Crystal, Case, Functional, Nearest-neighbour C_ads–Ir_surf distance [Å], d_max(C-C) within the adsorbate [Å], d_max(C-H) within the adsorbate [Å]
CHCHC adsorbed on O-precovered Ir(211) with 5.5 O atoms per nm², simulation cell of 1.09 nm² in the surface plane, rev-vdW-DF2, 1.98, 1.45, 1.10